r2SCAN meta-GGA predicts that PtMg2Ac (Cmcm) has a states at the Fermi level of 0.47 per eV per atom.

r2SCAN meta-GGA gives Hf4AlC3 (P63/mmc) a states at the Fermi level of 0.16 per eV per atom.

r2SCAN meta-GGA gives Sn4PtRh3 (Pm) a states at the Fermi level of 0.37 per eV per atom.

r2SCAN+rVV10 predicts that OsNa3Br8 (C222) has a states at the Fermi level of 0.40 per eV per atom.

r2SCAN+rVV10 gives IrPd3Te8 (C2/m) a states at the Fermi level of 0.31 per eV per atom.

r2SCAN meta-GGA predicts that AgRh2NiSc4 (R-3m) has a states at the Fermi level of 0.58 per eV per atom.

r2SCAN meta-GGA gives Co5La12Sb (Immm) a states at the Fermi level of 0.80 per eV per atom.

r2SCAN+rVV10 predicts that LaPdSb (P63/mmc) has a states at the Fermi level of 0.19 per eV per atom.